Calculated properties

At the rev-vdW-DF2//r2SCAN+rVV10 level, the reaction N-H* + WF6 → N-WF5* + HF (first ligand exchange) on low-cristobalite SiO2(101) carrying 4.9 NH2 per 100 Å² (1.63 nm² cell) (remark: not checked against measurements; the surface is metastable, as it has a lower form) shows a reactant adsorption energy (negative if bound) of -0.71 eV, a reaction energy from separated reactants to separated products of 0.33 eV, an overall reaction energy at the most favourable site found (isolated reactants → isolated products) of 0.18 eV, a net energy change for adsorption plus surface reaction, starting from separated reactants and excluding product desorption of -0.40 eV and an E_des of the gas-phase product of 0.73 eV.
At the HSE06-D3(BJ)//r2SCAN+rVV10 with a ωB97M-V cluster correction level, the etch step (*Ge)(*GeH)2GeF + H2O(g) → (*GeH)2GeF(OH) + *GeH (H2O breaking the Ge-Ge back bond) on Ge(110) with a monolayer of H (one on each outermost Ge atom) (1.36 nm² cell) (remark: not checked against measurements) shows a reactant adsorption energy (negative if bound) of -0.27 eV and a reaction energy from separated reactants to product of 0.31 eV.
At the RPBE//r2SCAN+rVV10 level, the reaction PH3(g) → PH2* + H* (dissociative adsorption) at two top atoms that face each other across a trough (bare Si and bare Si) on otherwise H-terminated Si(110) (1.25 nm² cell) (remark: not checked against measurements) shows an adsorption energy before reaction (negative if bound) of -0.50 eV and a reaction energy relative to the separated reactants of -1.97 eV.